{"compound": "Al4CrHf(001) slab", "space_group": "No. 51", "system": "19.7 Å film", "method": "r2SCAN", "mean distance to the closest neighbouring atom [Å]": 2.564, "slab thickness between the outermost nuclei [Å]": 17.48, "shortest interatomic distance [Å]": 2.353}
{"compound": "CuAuBa2As2(11-20) slab", "space_group": "No. 187", "system": "8.8 Å film", "method": "r2SCAN", "mean distance to the closest neighbouring atom [Å]": 2.689, "slab thickness between the outermost nuclei [Å]": 7.133, "shortest interatomic distance [Å]": 2.352}
{"compound": "AuLaS2(001) slab", "space_group": "No. 51", "system": "17.3 Å film", "method": "HSE06", "mean distance to the closest neighbouring atom [Å]": 2.575, "slab thickness between the outermost nuclei [Å]": 15.80, "shortest interatomic distance [Å]": 2.335}
{"compound": "Al2Zn2Au5(001) slab", "space_group": "No. 12", "system": "15.5 Å film", "method": "r2SCAN", "mean distance to the closest neighbouring atom [Å]": 2.586, "slab thickness between the outermost nuclei [Å]": 13.66, "shortest interatomic distance [Å]": 2.510}
{"compound": "KBaSb", "space_group": "P63/mmc", "system": "(11-20) surface, 8.9 Å film", "method": "HSE06", "mean distance to the closest neighbouring atom [Å]": 3.508, "slab thickness between the outermost nuclei [Å]": 6.366, "shortest interatomic distance [Å]": 3.356}
{"compound": "CsAuSe3", "space_group": "C2/c", "system": "(010) surface, 13.1 Å film", "method": "HSE06", "mean distance to the closest neighbouring atom [Å]": 2.634, "slab thickness between the outermost nuclei [Å]": 11.68, "shortest interatomic distance [Å]": 2.360}
{"compound": "HfZr2TiN4", "space_group": "P4mm", "system": "(110) surface, 11.2 Å film", "method": "r2SCAN", "mean distance to the closest neighbouring atom [Å]": 2.165, "slab thickness between the outermost nuclei [Å]": 9.286, "shortest interatomic distance [Å]": 2.054}
{"compound": "CoFePBr", "space_group": "No. 25", "system": "atomically thin sheet, 2 layers", "method": "rev-vdW-DF2", "mean distance to the closest neighbouring atom [Å]": 2.207, "height difference Δz between the highest and lowest atoms [Å]": 7.868, "average spacing between neighboring layers [Å]": 5.195}